With DFT-r2SCAN, we obtain for FrKN4 (I41/amd, No. 141) a bulk modulus of 20 GPa. With r2SCAN+rVV10 shifted to the HSE06 gap, we obtain for TlCu2AsCl6 (R-3, No. 148) an onset of direct absorption at 1 per μm of 3.13 eV, a theoretical onset above band gap of 0.09 eV, an onset of direct absorption at 10 per μm of 3.22 eV, a direct absorption at 589 nm of 0.00 per μm and an efficiency of an ideal solar cell 0.5 μm thick by direct absorption of 3.2 %. Calculations on NbV2Te6 (C2/m, No. 12) with r2SCAN+rVV10 yield a volume of 26.8 Å³ per atom. With DFT-r2SCAN, we obtain for NiPt3 (Pmmm) a mean interband ε2 from 800 to 2500 nm of 51. Calculations on MgHfIrAl (F-43m) with DFT-r2SCAN yield a nearest neighbours (Hf–Ir) of 2.77 Å, a nearest neighbours (Ir–Al) of 2.77 Å and a nearest neighbours (Mg–Hf) of 2.77 Å. With r2SCAN+rVV10, we obtain for K2PuS3 (C2/m) an other spins edge below the valence band top of 0.73 eV and an other spins edge above the conduction band bottom of 1.32 eV. With DFT-r2SCAN, we obtain for Y3Al (P63/mmc, No. 194) a magnetic moment of 0.34 μB per atom. With DFT-r2SCAN, we obtain for Ca8Ag2Sn (C2/m, No. 12) a formation energy of -0.25 eV per atom.